Q: What does DFT-PBEsol give for an Ir-for-Pt substitution in L12 CrPt3 (Pm-3m, cubic) (1 in every 24 substituted)?
A: The density of states within about 0.4 eV of the Fermi level is 1.051 states/eV per atom, the spin polarisation near the Fermi level is 60.02 %, the net spin moment of the cell is 20.47 μB and the largest spin moment on one atom is 2.724 μB.

Task: estimate the r²SCAN+SOC result for Hf substituting for Ti in TiRuSi (Pnma) (1 in 8).
Answer: density of states within about 0.4 eV of the Fermi level 0.438 states/eV per atom

Q: What does rVV10 give for an Ag-for-Zr substitution in 1T-ZrTe2 (P-3m1, trigonal) (1 in every 9 substituted)?
A: The density of states within about 0.4 eV of the Fermi level is 0.434 states/eV per atom.

Q: What does DFT (LDA) give for an Ir-for-Al substitution in D03 Cu3Al (1 in every 8 substituted)?
A: The density of states within about 0.4 eV of the Fermi level is 0.288 states/eV per atom.

Task: estimate the DFT (LDA) result for a neutral Ni antisite on the Cu site in Ti2Ni3Cu3 (R32, rhombohedral) (32-atom simulation cell).
Answer: density of states within about 0.4 eV of the Fermi level 0.513 states/eV per atom

Task: estimate the DFT-r2SCAN result for a Sb-for-Ge substitution in Pd3PtGe2 (C2/c, monoclinic) (1 in every 8 substituted).
Answer: density of states within about 0.4 eV of the Fermi level 0.269 states/eV per atom

Task: estimate the optPBE-vdW result for a P-for-B substitution in Pt3B (P6322, hexagonal) (1 in every 6 substituted).
Answer: density of states within about 0.4 eV of the Fermi level 0.486 states/eV per atom

Q: What does DFT-r2SCAN give for a Ca-for-Ta substitution in Ta2AlC MAX phase (P63/mmc, hexagonal) (1 in every 16 substituted)?
A: The density of states within about 0.4 eV of the Fermi level is 0.282 states/eV per atom.

Q: What does SG4 give for a neutral vacancy on the Al sublattice in Ag5Al4 (I4/mmm, tetragonal) (27-atom simulation cell)?
A: The density of states within about 0.4 eV of the Fermi level is 0.325 states/eV per atom.

Q: What does DFT-HSE06 give for a neutral vacancy on the Ru sublattice (4-fold site) in ZrRu6P4 (P-6m2, hexagonal) (33-atom simulation cell)?
A: The density of states within about 0.4 eV of the Fermi level is 0.307 states/eV per atom.

Task: estimate the rVV10 result for a Bi-for-Sn substitution in HfTaSn2S8 (C2/m, monoclinic) (1 in every 4 substituted).
Answer: density of states within about 0.4 eV of the Fermi level 0.327 states/eV per atom

Task: estimate the DFT-r2SCAN result for a neutral Ca-on-Au antisite in Ca3Mg2Au3 (P-31m) (48-atom cell).
Answer: density of states within about 0.4 eV of the Fermi level 0.516 states/eV per atom

Task: estimate the DFT-PBEsol result for Fe5Al3 (Cmmm, orthorhombic).
Answer: density of states within about 0.4 eV of the Fermi level 1.042 states/eV per atom, spin polarisation near the Fermi level -14.95 %, largest spin moment on one atom 2.007 μB, magnetocrystalline anisotropy (positive for an easy axis) -0.015 meV/atom, magnetocrystalline anisotropy per volume (positive for an easy axis) -0.211 MJ/m³ and orbital moment of the most magnetic element 0.026 μB

Task: estimate the DFT-PBEsol result for a Co-for-Si substitution (site 3 of 3) in ordered Si0.5Ge0.125Sn0.375 (Pmm2, orthorhombic) (1 in every 16 substituted).
Answer: density of states within about 0.4 eV of the Fermi level 0.195 states/eV per atom

Task: estimate the DFT-PBEsol result for the neutral Ta self-interstitial in Sr2TaO4 (I4/mmm, tetragonal) (35-atom simulation cell) (remark: doubtful: the average over energy may be far from the value at the Fermi level itself, and can even change the other way).
Answer: density of states within about 0.4 eV of the Fermi level 0.200 states/eV per atom

Task: estimate the OFR2 result for Zn substituting for Ta in alpha-Ta2C (P-3m1) (1 in 18).
Answer: density of states within about 0.4 eV of the Fermi level 0.320 states/eV per atom

Task: estimate the optB88-vdW result for a Bi-for-Sn substitution (site 2 of 3) in La2IrSn8 (Cmmm, orthorhombic) (1 in every 24 substituted).
Answer: density of states within about 0.4 eV of the Fermi level 0.469 states/eV per atom

Task: estimate the DFT-HSE06 result for La substituting for Mo in MoP (P3m1) (1 in 18).
Answer: density of states within about 0.4 eV of the Fermi level 0.322 states/eV per atom

Q: What does DFT-PBEsol give for an O-for-N substitution (site 3 of 5) in Ga5AlN5As (Cm, monoclinic) (1 in every 15 substituted)?
A: The density of states within about 0.4 eV of the Fermi level is 0.082 states/eV per atom.

Q: What does DFT-PBEsol give for Ag4Al5 (P-1, triclinic)?
A: The density of states within about 0.4 eV of the Fermi level is 0.324 states/eV per atom.

Task: estimate the DFT-HSE06 result for K2HfNbO6 (Fm-3m, cubic).
Answer: density of states within about 0.4 eV of the Fermi level 0.393 states/eV per atom

Task: estimate the DFT-PBEsol result for an As-for-Si substitution in Ca4Al3Si (Pmm2, orthorhombic) (1 in every 4 substituted).
Answer: density of states within about 0.4 eV of the Fermi level 0.591 states/eV per atom

Q: What does HISS give for a Ta-for-Nb substitution in Nb2V3Rh (P63/mmc, hexagonal) (1 in every 12 substituted)?
A: The density of states within about 0.4 eV of the Fermi level is 0.651 states/eV per atom.

Task: estimate the r²SCAN+SOC result for Bi substituting for Si in IrPtSi (F-43m) (1 in 8).
Answer: density of states within about 0.4 eV of the Fermi level 0.318 states/eV per atom

Task: estimate the DFT (LDA) result for Pt5CuP (P4/mmm, tetragonal).
Answer: density of states within about 0.4 eV of the Fermi level 0.743 states/eV per atom

Task: estimate the DFT (LDA) result for a neutral Mo-on-Cu antisite in MoNiCu (P-6m2) (36-atom cell).
Answer: density of states within about 0.4 eV of the Fermi level 0.584 states/eV per atom

Q: What does DFT-PBEsol give for Sc substituting for Y in YAu4Zn3 (R-3m) (1 in 4)?
A: The density of states within about 0.4 eV of the Fermi level is 0.366 states/eV per atom.

Q: What does DFT-r2SCAN give for a neutral vacancy on the Sn sublattice (site 1 of 3) in ordered Sn0.25Si0.75 (Pm, monoclinic) (24-atom simulation cell)?
A: The density of states within about 0.4 eV of the Fermi level is 0.155 states/eV per atom.

Q: What does AM05 give for Sc4SnC2Se (P-6m2, hexagonal)?
A: The density of states within about 0.4 eV of the Fermi level is 0.264 states/eV per atom.

Q: What does DFT-r2SCAN give for a neutral Sr vacancy in Sr2Zn4GaSn3 (P-4m2) (30-atom cell)?
A: The density of states within about 0.4 eV of the Fermi level is 0.286 states/eV per atom.

Task: estimate the HSE12s result for a neutral vacancy on the W sublattice in WMo5C3 (Cm, monoclinic) (36-atom simulation cell).
Answer: density of states within about 0.4 eV of the Fermi level 0.400 states/eV per atom

Task: estimate the DFT-HSE06 result for Hf substituting for Zr (14-fold site) in Zr6TiBi2 (P-62m) (5.56% Hf).
Answer: density of states within about 0.4 eV of the Fermi level 0.555 states/eV per atom